Simulation summary

Task: estimate the transition-state theory on optB88-vdW//r²SCAN+rVV10 result for Mo(CO)6 adsorbed on a full inhibitor layer of butanal (bound by butanal → C4H7O* + ½ H2; 4.0 per nm²), less one molecule per cell, on clean (110) facet of W (1.48 nm² supercell, gas pressure 10 Pa) (remark: not checked against measurements; with estimated vibrations).
Answer: log10 of the equilibrium fractional coverage by the intact molecule, ignoring reactions (250 °C) -7.3

Task: estimate the transition-state theory on r²SCAN+rVV10 result for dichlorobis(cyclopentadienyl)hafnium adsorbed on a full inhibitor layer of acetylacetone (enol) (bound by Hacac → C5H7O2* + ½ H2; 2.5 per nm²), less one molecule per cell, on clean (0001) facet of Ru (1.57 nm² supercell, gas pressure 10 Pa) (remark: not checked against measurements; with estimated vibrations).
Answer: log10 of the equilibrium fractional coverage by the intact molecule, ignoring reactions (250 °C) -2.4

Task: estimate the transition-state theory on ωB97M-V//r²SCAN+rVV10 result for H2 adsorbed on a-Si3N4 with chemisorbed WCl4 (NH2: 4.3 nm⁻², NH: 4.3 nm⁻², formed via N-H* + WCl5 → N-WCl4* + HCl) (1.16 nm² supercell, gas pressure 10 Pa) (remark: not checked against measurements; one patch of a glass that a learned potential made; the slab has a lower form).
Answer: log10 of the equilibrium fractional coverage by the intact molecule, ignoring reactions (250 °C) -7.8

Task: estimate the transition-state theory on r²SCAN+rVV10 result for (1-ethyl-1,4-cyclohexadiene)(ethylbenzene)ruthenium adsorbed on a full inhibitor layer of (dimethylamino)trimethylsilane (bound by SiMe3(NMe2) + H* → SiC3H9* + C2H7N; 2.8 per nm²), less one molecule per cell, on non-crystalline SiO2 with 4.1 surface OH groups per square nanometer (1.45 nm² supercell, gas pressure 10 Pa) (remark: not checked against measurements; one patch of a glass that a learned potential made; the slab has a lower form; with estimated vibrations).
Answer: log10 of the equilibrium fractional coverage by the intact molecule, ignoring reactions (250 °C) -7.8

Q: What does transition-state theory on ωB97M-V//r²SCAN+rVV10 give for dichlorobis(cyclopentadienyl)hafnium adsorbed on a full inhibitor layer of aniline (bound by aniline + OH* → C6H6N* + H2O; 4.2 per nm²) on non-crystalline HfO2 with 6.7 surface OH groups per square nanometer (1.19 nm² supercell, gas pressure 10 Pa) (remark: not checked against measurements; one patch of a glass that a learned potential made; with estimated vibrations)?
A: The log10 of the equilibrium fractional coverage by the intact molecule, ignoring reactions (250 °C) is -6.3.

Task: estimate the transition-state theory on HSE06-D3(BJ)//r²SCAN+rVV10 result for tetrakis(dimethylamido)hafnium adsorbed on a full inhibitor layer of acetic acid (bound by AcOH + OH* → C2H3O2* + H2O; 5.4 per nm²), less one molecule per cell, on non-crystalline Al2O3 with 7.2 surface OH groups per square nanometer (1.11 nm² supercell, gas pressure 10 Pa) (remark: not checked against measurements; one patch of a glass that a learned potential made; the reference layer relaxed to a lower form; the slab has a lower form; with estimated vibrations).
Answer: log10 of the equilibrium fractional coverage by the intact molecule, ignoring reactions (250 °C) -10.0

Q: What does transition-state theory on rev-vdW-DF2//r²SCAN+rVV10 give for MoCl5 adsorbed on a full inhibitor layer of 1-hexyne (bound by BuCCH → C6H9* + ½ H2; 5.6 per nm²) on bare TiN(100) (1.78 nm² cell, gas at 10 Pa) (remark: not checked against measurements; it binds more strongly between the inhibitors; the adsorbed precursor is ionized, so this holds only at about one per cell; with estimated vibrations)?
A: The log10 of the equilibrium fractional coverage by the intact molecule, ignoring reactions (400 °C) is -6.7.